r2SCAN+rVV10 gives Ni_5 on bare Si(100)-p(2×2) with tilted (buckled) dimers (lowest heaped or upright form) (remark: an atom lies within the surface; the lowest form lies wholly beneath the top layer) a shortest intracluster Ni–Ni distance of 2.48 Å, a d_min(Si_surf) of 2.25 Å, a sum of the Hirshfeld spin moments of the cluster atoms of 0.0 μB and an adhesion energy of the cluster to the support, without cluster relaxation energy (positive = attractive) of 16.90 eV.